With PBEsol ΔSCF on r2SCAN+rVV10 geometries, we obtain for a Zr atom (in C4H12N2Zr; bonded to 2 N, and to 4 O of the surface) of the adsorbed product of the step O-H* + O-Zr(NMe2)3* → (O)2Zr(NMe2)2* + HNMe2 (earlier: Zr(NMe2)4 binds at O-H and loses NMe2 as HNMe2) on monoclinic ZrO<sub>2</sub>(-111) hydroxylated to 4.5 bridged OH groups/nm² (coverage 0.75 × 10¹⁴ cm⁻²) (remark: its lab check passed, but had no case like this; the product may have lower forms; less sure for a transition metal in a compound) a Zr 3d5/2 relative binding energy (substrate line set to zero) of -0.88 eV.

With PBEsol ΔSCF on r2SCAN+rVV10 geometries, we obtain for a Zr atom (bonded to 4 O, and to O of the surface) of intact adsorbed Zr(OEt)4 on (101)-oriented α-cristobalite SiO<sub>2</sub> with a single-silanol surface concentration of 4.9 × 10¹⁴ cm⁻² (coverage 0.61 × 10¹⁴ cm⁻²) (remark: not checked against measurements; less sure for a transition metal in a compound) a core-level Zr 3d5/2 binding-energy shift (relative to Zr bonded to 4 O in gaseous Zr(OEt)4) of 0.25 eV.

Calculations on a Zr atom (in C9H17N2Zr; bonded to 2 N and 5 C, and to 2 O of the surface) of the adsorbed product of the step ZrCp(NMe2)3 → Zr(C5H5)(NMe2)2* + NMe2* on bare wurtzite ZnO(10-10) (coverage 0.75 per nm²) with PBEsol ΔSCF on r2SCAN+rVV10 geometries (remark: not checked against measurements; the product may have lower forms; less sure for a transition metal in a compound) yield a Zr 3d5/2 chemical shift relative to Zr bonded to 3 N and 5 C in gaseous cyclopentadienyltris(dimethylamido)zirconium of 1.45 eV.

Calculations on a Zr atom (bonded to 4 N, and to 2 Ir of the surface) of intact adsorbed Zr(NEtMe)4 on bare Ir(111) (coverage 0.63 per nm²) with r2SCAN ΔSCF on r2SCAN+rVV10 geometries (remark: not checked against measurements; less sure for a transition metal in a compound) yield a core-level Zr 3d5/2 binding-energy shift (relative to Zr bonded to 4 N in gaseous Zr(NEtMe)4, after adding the adsorbate-free surface's work function) of 0.56 eV, an initial-state part of the Zr 3d5/2 shift (relative to Zr bonded to 4 N in gaseous Zr(NEtMe)4, after adding the adsorbate-free surface's work function) of 2.62 eV and a final-state (screening) part of the Zr 3d5/2 shift (relative to Zr bonded to 4 N in gaseous Zr(NEtMe)4, after adding the adsorbate-free surface's work function) of -2.06 eV.

With HSE06 ΔSCF on r2SCAN+rVV10 geometries, we obtain for a Zr atom (bonded to 4 Cl, and to 2 F of the surface) of intact adsorbed ZrCl4 on AlN(0001) with 75% F coverage relative to the top-layer Al sites (coverage 1.00 × 10¹⁴ cm⁻²) (remark: not checked against measurements; the slab has an unscreened polarization field; a bond of the surface opens; less sure for a transition metal in a compound) a Zr 3d5/2 BE shift from Zr with 4 bonded Cl neighbors in ZrCl<sub>4</sub> vapor of -0.09 eV.

With PBEsol ΔSCF on r2SCAN+rVV10 geometries, we obtain for a Zr atom (in C8H26N4Zr; bonded to 4 N, and to 2 O of the surface) of reacted Zr(NMe2)4 (turned into C8H26N4Zr (with H2 from the slab, on O)) on hydroxylated anatase TiO<sub>2</sub>(001) slab with 4.7 terminally bound OH per nm² of surface (coverage 0.78 × 10¹⁴ cm⁻²) (remark: not checked against measurements; the real surface's full reconstruction is left out; other products may be lower; less sure for a transition metal in a compound) a zirconium 3d5/2 core-level binding energy shift relative to Zr with 4 N neighbours in gaseous Zr(NMe2)4 of 1.27 eV.